First-principles data

Formula	Symmetry	System	Method	Result	measured
KSrNb2O6	Fm-3m	-	DFT-r2SCAN	calculated density 5.24 g/cm^3; formation energy with respect to competing phases 7 meV/atom; cohesion energy 6.23 eV atom⁻¹; density of states at the Fermi energy 0.18 per eV per atom	-
thortveitite (Sc₂Si₂O₇)	C2/m	-	r2SCAN+rVV10	calculated density 3.41 g/cm^3; formation energy with respect to competing phases -34 meV/atom; cohesion energy 6.92 eV atom⁻¹	density = 3.39 g/cm³
K4 O4 Re1	C2/m	-	DFT-r2SCAN	calculated density 3.85 g/cm^3; formation energy with respect to competing phases 32 meV/atom; cohesion energy 4.09 eV atom⁻¹	-
Nb3 V1	Fm-3m	-	DFT-r2SCAN	calculated density 7.95 g/cm^3; formation energy with respect to competing phases 57 meV/atom; cohesion energy 5.96 eV atom⁻¹; density of states at the Fermi energy 0.90 per eV per atom	-
As2 Ni4 Sr1	R-3m	-	r2SCAN+rVV10	calculated density 7.32 g/cm^3; formation energy with respect to competing phases 43 meV/atom; cohesion energy 4.47 eV atom⁻¹; density of states at the Fermi energy 0.58 per eV per atom	-
Zr2Fe3Al	P63/mmc	-	DFT-r2SCAN	calculated density 6.83 g/cm^3; formation energy with respect to competing phases -8 meV/atom; cohesion energy 5.14 eV atom⁻¹; density of states at the Fermi energy 0.57 per eV per atom	-
Ag2 Hg1 S1 Sn1 Te3	Cm	-	r2SCAN+rVV10	calculated density 6.42 g/cm^3; formation energy with respect to competing phases 44 meV/atom; cohesion energy 2.79 eV atom⁻¹	-
Li3 Mn3 Ni1 O8	P-1	-	r2SCAN+U	calculated density 4.40 g/cm^3; formation energy with respect to competing phases 41 meV/atom	-
SrLa3Ru	Pm-3m	-	DFT-r2SCAN	calculated density 5.38 g/cm^3; formation energy with respect to competing phases 65 meV/atom; cohesion energy 4.13 eV atom⁻¹; density of states at the Fermi energy 0.80 per eV per atom	-
Ba9Ca17MgO27	P3m1	-	r2SCAN0	calculated density 4.65 g/cm^3; formation energy with respect to competing phases 112 meV/atom	-
Sb2 Te3	P-3m1	NM calculation	r2SCAN+rVV10	calculated density 6.23 g/cm^3; cohesion energy 2.75 eV atom⁻¹	Sb2 Te3 (R-3m): cohesive energy = 2.53 eV per atom (heats of formation); Sb2 Te3 (tetradymite, R-3m): density = 6.44 g/cm³
epsilon-Ti2N	P42/mnm	-	DFT-r2SCAN	calculated density 4.95 g/cm^3; formation energy with respect to competing phases -52 meV/atom; cohesion energy 6.18 eV atom⁻¹; density of states at the Fermi energy 0.45 per eV per atom	density = 4.913 g/cm³ (X-ray density)
Al1 Sc2	P6₃/mmc	-	r2SCAN+rVV10	calculated density 3.06 g/cm^3; formation energy with respect to competing phases -20 meV/atom; cohesion energy 4.43 eV atom⁻¹; density of states at the Fermi energy 0.90 per eV per atom	-
Fe1 Gd7 O16 Sc8	R-3m	-	DFT-r2SCAN	calculated density 5.43 g/cm^3; formation energy with respect to competing phases 286 meV/atom; cohesion energy 6.36 eV atom⁻¹; density of states at the Fermi energy 0.18 per eV per atom	-
1T-TiS2	P-3m1	-	optB86b-vdW	calculated density 3.29 g/cm^3; formation energy with respect to competing phases -18 meV/atom; density of states at the Fermi energy 0.13 per eV per atom	density = 3.22 g/cm³ (hexagonal)
Pd6Pt3Cu	P21/m	-	DFT-r2SCAN	calculated density 14.55 g/cm^3; formation energy with respect to competing phases 21 meV/atom; cohesion energy 4.60 eV atom⁻¹; density of states at the Fermi energy 1.40 per eV per atom	-